Simulation summary

| crystal | space group | functional | minimum copper–fluorine bond distance d$_{min}$ [angstrom] | minimum sodium–fluorine bond distance d$_{min}$ [angstrom] | minimum cadmium–fluorine bond distance d$_{min}$ [angstrom] |
|---|---|---|---|---|---|
| NaCuCd$_{2}$F$_{8}$ | Cmmm, No. 65 | DFT (r2SCAN) | 1.89 | 2.13 | 2.18 |